Computed values

crystal  case  theory  remark  overall reaction energy per atom removed [eV]
fluorinated α-phase Al2O3(0001) with 15.3 F per square nanometre  reaction Al* + 3 F* + 3 Ga(NMe2)3(g) → Al vacancy + Al(NMe2)3(g) + 3 GaF(NMe2)2(g) at a top Al atom (originally bonded to 3 O and 3 F), 1.37 nm² cell  ωB97M-V//r²SCAN+rVV10  r2SCAN+rVV10 missed its lab check on which materials etch; the last uptake includes an O atom's return to its site  5.66
(01-12) surface of α-AlF3 at its pentacoordinate site  reaction Al* + 3 F* + NH3(g) → Al vacancy + AlF3(NH3)(g) at a top Al atom (originally bonded to 5 F), 1.92 nm² cell  ωB97M-V//r²SCAN+rVV10  not checked against measurements  3.67
β-ZrF4(100) surface  reaction Zr* + 4 F* + 4 CH3OH(g) → Zr vacancy + Zr(OCH3)4(g) + 4 HF(g) at a top Zr atom (originally bonded to 6 F), 1.54 nm² cell  HSE06-D3(BJ)//r²SCAN+rVV10  r2SCAN+rVV10 missed its lab check on which materials etch  4.83